Simulation summary

## tetragonal ScNiBC [P4/nmm]
r²SCAN results
density: 4.94 g/cm³
energy above competing phases: -31 meV/atom
cohesive energy: 6.24 eV/atom
states at Fermi level: 0.18 per eV per atom

## Hf4C2O [C2/m]
r²SCAN results
density: 12.89 g/cm³
energy above competing phases: 77 meV/atom
cohesive energy: 7.62 eV/atom
states at Fermi level: 0.34 per eV per atom

## monoclinic Sr6Bi2Se3 [C2/m]
r²SCAN results
density: 4.63 g/cm³
energy above competing phases: 123 meV/atom
cohesive energy: 3.76 eV/atom

## HfZrN2IBr [Pm]
r²SCAN results
density: 5.82 g/cm³
energy above competing phases: 5 meV/atom
cohesive energy: 5.81 eV/atom